DFT results

Q: What does optB88-vdW//rev-vdW-DF2 give for SiCl2N(CH3)2_ad → N(CH3)2_ad + SiCl2_ad on ZrSi2(021) (Si-term., c < a < b) (remark: not checked against measurements)?
A: The reaction energy at infinite separation of the adsorbed species is -0.44 eV.

Q: What does optB88-vdW//rev-vdW-DF2 give for cleavage of iodine from surface-bound SiH3I, with SiH3 and I both staying adsorbed, on NbSi2(10-12) terminated by silicon (remark: not checked against measurements)?
A: The reaction energy at infinite separation of the adsorbed species is -1.35 eV.

Q: What does ωB97M-V//ωB97X-D3(BJ) give for gaseous SiH2(OMe) (name: dihydrido(methoxo)silicon)?
A: The weight of Si-centered 3p orbitals in the relaxed anion's excess-electron orbital is 67 %, the weight of Si-centered 3s orbitals in the relaxed anion's excess-electron orbital is 20 %, the weight of H-centered 1s orbitals in the relaxed anion's excess-electron orbital is 9 % and the excess-electron orbital RMS radius (optimised anion) is 1.8 angstrom.

Task: estimate the DFT-PBEsol result for planar-constrained hexagonal h-ZnO with 50% of the cations replaced by Be (stress-free, one quasi-random Zn24Be24O48 cell) (remark: not checked against measurements).
Answer: unit-cell dimension a 3.026 angstrom and c lattice parameter 4.810 angstrom

Q: What does r2SCAN on HSE06 geometries give for a Si monovacancy in 4H-SiC (4H polytype, charge -2, spin 1, on the quasi-cubic site of Si, about Cs symmetry, nucleus: C with 4 Si at 1.87 to 1.91 Å, 2.95 Å from the atom with the most spin, mean of 2 alike) (remark: not fully relaxed; in a test radical the isotropic part was over 25% off the all-electron value)?
A: The A_iso(¹³C) is 10.5 MHz and the anisotropic ¹³C HFC A_aniso (A∥ = A_iso + 2A_aniso) is 1.88 MHz.

Q: What does ωB97M(2)//PBE0-D3(BJ) give for the gas-phase reaction N2O → N2 + O (remark: not checked against measurements)?
A: The ΔH_rxn at 298 K is 165.2 kJ/mol.

Task: estimate the r2SCAN+rVV10 result for the etch step (*Si)2(*SiF)SiF + F2(g) → (*Si)(*SiF)SiF2 + *SiF (F2 breaking the Si-Si back bond; doped with As; As in place of a subsurface Si, two bonds from the site) on dimerized Si(100)-(2×1) with one terminal Si-F bond per dimer atom (1.18 nm² cell) (remark: a state is metallic, and so sensitive to the k-mesh; for very heavy doping, and the dopant's effect is uncertain by about 0.1 eV).
Answer: zero-point vibrational energy (ZPVE) contribution to the reaction energy from isolated reactants to product 0.07 eV

Q: What does transition-state theory on r2SCAN+rVV10 give for one He atom in Nb2O5 with an amorphous structure (at one cell's bottleneck, in a ring of 6 Nb and 6 O atoms, centred 1.95 Å from the nearest atom of the undisturbed glass, closest contact He to O 2.25 Å) (remark: not checked against measurements; a learned potential made the glass; uncertain by an order of magnitude or more; a real film may be far more permeable)?
A: The log₁₀ gas permeability in mol·m/(m²·s·Pa), that cell, dilute limit, 25 °C is -22.6, the log₁₀ gas permeability in mol·m/(m²·s·Pa), that cell, dilute limit, 200 °C is -19.0 and the log₁₀ gas permeability in mol·m/(m²·s·Pa), that cell, dilute limit, 400 °C is -17.3.

Q: What does transition-state theory on HSE06-D3(BJ)//r2SCAN+rVV10 give for MoOF4 adsorbed on methylated amorphous SiO2 (a model of SiOCH), with 2.8 Si-CH3 and 1.4 OH per nm² (1.45 nm² cell, gas at 10 Pa) (remark: not checked against measurements; one patch of a glass that a learned potential made; the slab may have a lower form)?
A: The log10 of the equilibrium fractional coverage by the intact molecule at 250 °C, ignoring reactions is -5.5.

Q: What does r2SCAN+rVV10 give for cerium-doped Hf0.5Zr0.5O2 in the polar Pca2_1 phase, Ce on 18.8% of cation sites (stress-free, one quasi-random Hf13Zr13Ce6O64 cell, uniform polarization reversal with the polar and spacer layers swapping roles)?
A: The volume per cation at the transition state is 34.90 Å³ and the calculated energy band gap (at the transition state) is 2.44 eV.

Task: estimate the DFT-r2SCAN result for interstitial H next to interstitial O in monoclinic HfO2 (space group P21/c) (charge -1, C1 symmetry, atom: the defect's O, with 1 H, 3 Hf and 6 O as neighbours).
Answer: Einstein frequency along the stiffest axis (all other atoms fixed) 973 cm⁻¹, Einstein-oscillator wavenumber ν̃_E for one atom vibrating along its second-stiffest axis in an otherwise rigid lattice 592 cm⁻¹ and lowest vibrational wavenumber from the single-atom partial Hessian (all other atoms frozen) 441 cm⁻¹

Q: What does r2SCAN+rVV10 on rescaled rev-vdW-DF2 geometries give for a single Zn-for-Mo substitution 4.6 Å deep in the Si-terminated (10-11) slab of hexagonal MoSi2 (remark: the same calculation in rev-vdW-DF2 missed its lab check on pure metals)?
A: The ΔE_sub (Zn from Zn(s), Mo to Mo(s)) is 3.59 eV.

Task: estimate the DFT-r2SCAN result for an O atom (bonded to 1 In and 3 Zn at 1.85 to 2.24 Å) in amorphous In-Ga-Zn-O (In:Ga:Zn = 1:1:2) (defect-free, quenched sample 1) (remark: such values missed their lab check; a learned potential made the glass; the sign means little, as η is near 1).
Answer: ¹⁷O quadrupole coupling constant (C_Q) -2.38 MHz and quadrupole asymmetry parameter η 0.94

Q: What does LAK on r2SCAN geometries give for an O atom (bonded to 2 Ga and 1 Zn at 1.83 to 2.07 Å) in amorphous InGaZnO4 (cooled at 270 K/ps) (defect-free, quenched sample 8) (remark: such values missed their lab check; a learned potential made the glass)?
A: The ¹⁷O quadrupole coupling constant (C_Q) is 3.14 MHz.

Task: estimate the DLPNO-CCSD(T)/CBS//B3LYP-D4 plus ωB97M-V/SMD solvation result for the aqueous reaction H2O + [BF(OH)2(OSiH3)]⁻ → [BF(OH)3]⁻ + SiH3(OH) (undissociated molecules at 1 mol/L in pure water, no explicit solvent) (remark: checked against only a few measurements).
Answer: reaction free energy at 25 °C 7.3 kJ/mol

Task: estimate the RPBE result for one Ru atom adsorbed on two Cu monolayers grown pseudomorphically on Co(0001) (remark: the same calculation in r2SCAN+rVV10 missed its lab check on metal adatoms; the added element's arrangement is assumed).
Answer: adatom binding energy relative to the free atom (negative = bound) -2.865 eV